monoclinic hafnium oxide, tin-on-hafnium substitution next to a niobium-on-hafnium substitution, charge +1, atom: Sn with 7 O at 2.02 to 2.52 Å, part of the defect by PBEsol ΔSCF on r²SCAN geometries (remark: such values missed their lab check, which had only other elements) → core-level Sn 3d binding-energy shift (relative to Sn on Hf's site at charge 0) 0.17 eV